1. NH₂/Cu(100), clean surface, 0.99 intact molecules per nm²: vdW-DF2 shortest adsorbate–surface N–Cu distance 2.01 Å